{"compound": "KTlAu2Te2", "space_group": "P-3m1", "system": "(11-20) surface, 11.6 Å film", "method": "r2SCAN+SOC", "surface energy σ [J/m2]": 0.26}